[r2SCAN+rVV10] Pd5InSe2 in I4/mmm: shear modulus = 30.4 GPa, Young's modulus = 77.9 GPa, Poisson ratio = 0.28, density = 9.23 g/cm³, hydrostatic bulk modulus = 49.2 GPa, universal anisotropy index = 1.8